According to r2SCAN+rVV10, a neutral Nb-on-Mo antisite defect (site 1 of 2) in NbWMo₂S₈ in Pmm2, #25 (24-atom cell) (remark: doubtful) has a D(E) averaged from about 0.4 eV below to about 0.4 eV above EF of 0.342 states/eV per atom.

At the DFT (PBEsol) level, a neutral vacancy on the N sublattice (next to 3 Hf and 2 Mo) in HfMoN₂ in P6̄m2, #187 (32-atom cell) shows a D(E) averaged from about 0.4 eV below to about 0.4 eV above EF of 0.423 states/eV per atom.